PET-OMat-S (machine-learned potential) gives orthorhombic trinickel boride (space group Pnma, orthorhombic) (-2.4% uniaxial strain along [010]) a strain energy per atom of 3.473 meV per atom and a uniaxial stress σ (positive in tension) of -5.080 GPa.